isolated Co adatom on Ta(110) whose top layer contains In at a fraction of 1/4 / r²SCAN+rVV10 (remark: functionals disagree on its spin; the added element's arrangement is assumed) / shortest adatom–Ta bond length at the global-minimum site 2.44 Å / h_ad at the global-minimum site (zero at the clean surface's outermost atom) 1.22 Å / Bader charge q in the most favorable site -0.55 e / size of the adatom's Hirshfeld spin moment at its lowest-energy binding site 1.65 Bohr magnetons